Simulation summary

GaP [R-3m]; PET-OMAD-S (machine-learned potential); formation energy per atom: -0.3 eV atom⁻¹; vs measured: GaP (cubic, F-43m): formation enthalpy = -102 kJ/mol
Al3 As2 P1 [Imm2]; DFT-PBE; formation energy per atom: -0.5 eV atom⁻¹